HSEsol predicts that K2Mg2SbAs (C2/c, monoclinic) has a calculated maximum gap around the Fermi energy of 1.847 eV and a calculated gap between the highest occupied and lowest unoccupied levels of 1.847 eV.